Calculations on the (30-31) surface of SrMg5 (P6/mmm) with r²SCAN yield a surface energy of 0.73 J/m^2.
Calculations on the orthorhombic SrSnO₃(121) surface (#62) with r²SCAN yield a surface energy of 1.40 J/m^2.
Calculations on SrMg2Bi2 (P-3m1) with r2SCAN+rVV10 yield a G of 26 GPa and a tensile modulus of 64 GPa.
With r2SCAN+rVV10, we obtain for ThSc₃Sb₄ (#65) a V/N of 27.1 Å³ per atom.
Calculations on K2SrTa2O7 (I4/mmm) with r²SCAN yield a mean specific surface energy of the Wulff polyhedron of 0.499 J/m^2, an area fraction of the dominant facet family in the Wulff shape of 66 %, a flatness of the equilibrium crystal shape of 3.66, an elongation of the Wulff polyhedron of 1, an equilibrium crystal shape (ECS) sphericity Ψ of 0.69 and a ΔE_f (5 nm particle) of -2.929 eV per atom.
With learned potential, on a structure that it relaxed and DFT didn't, we obtain for the Ti₆VGa₅(201̄) surface (#10) a machine-learning force field (MLFF) adsorption energy ΔE_ads of F at a geometry relaxed only with the MLFF of -2.58 eV.
Calculations on Mg3Hg2S5 (I-4m2) with HSE06 with spin-orbit coupling where it matters, averaged at 300 K, over all directions yield an average hole effective mass (HSE06) of 1.29 mₑ.
With r²SCAN, we obtain for a neutral Vac_Ge center in perovskite SrGeO₃ (Ge-rich conditions) a ΔE_f of 9.08 eV.
With r²SCAN, we obtain for Nb₅Al₃C (#193) a formation energy of -0.44 eV per atom.
With r2SCAN+rVV10, we obtain for CuMg₂InTe₄ (#121) a calculated density of 4.82 g/cc, an energy relative to competing phases of 23 meV atom⁻¹ and a cohesion energy of 3.20 eV per atom.
Calculations on BaV₈O₁₆ (#2) with HSE06 yield a V/N of 11.6 Å³ per atom.
With DD-r2SCANH with spin-orbit coupling, we obtain for Hf(CN₂)₂ (#60) a computed VBM–CBM gap of 4.84 eV.
With r2SCAN+rVV10, we obtain for the Li₄Hf₃S₈(112̄0) surface (#166) (atoms: as cut) an IE (semilocal DFT) of 5.35 eV and an E_vac − E_CBM (semilocal DFT) of 3.77 eV.
Calculations on CuHgGaTe3 (Cm) with r2SCAN+rVV10 yield a V/N of 29.4 Å³ per atom.
With r²SCAN, we obtain for Hf₆CoGa₂ (#189) (spin-restricted) a V/N of 19.1 Å³ per atom.
Calculations on Zn₂Ta₂VO₈ (#15) with HSE06 yield a computed smallest direct gap of 2.45 eV, a calculated density of 7.51 g/cc and an energy relative to competing phases of 37 meV atom⁻¹.
With r2SCAN+rVV10, we obtain for the TiV₂Mo(013) surface (#71) a surface energy of 2.66 J/m^2.
Calculations on Ca₇HgTa₃₂O₈₈ (#149) with HSE06 yield a computed VBM–CBM gap of 4.39 eV.
Calculations on MgCr₂Se₄ (#227) with r²SCAN yield a calculated density of 4.79 g/cc, an energy relative to competing phases of -16 meV atom⁻¹ and a cohesion energy of 3.72 eV per atom.
With LDA, we obtain for the Hf₃SnN(010) surface (#63) an electron work function of 4.65 eV.
With r²SCAN, we obtain for Sr₂MgUO₆ (#14) a calculated density of 6.42 g/cc, an energy relative to competing phases of 9 meV atom⁻¹ and a cohesion energy of 6.09 eV per atom.
Calculations on Mg₂Ti₃O₈ (#186) with DD-r2SCANH yield an offset of the lowest direct gap above the band gap computed with DD-r²SCANH of 0.12 eV.
With HSE06, we obtain for Cu₁₀Cd₃Zn₂Sn₅S₂₀ (#5) a computed VBM–CBM gap of 1.13 eV.
With r²SCAN, we obtain for Ba₂Sr₂Au₃ (#199) a net spin moment of 0.00 Bohr magnetons per atom.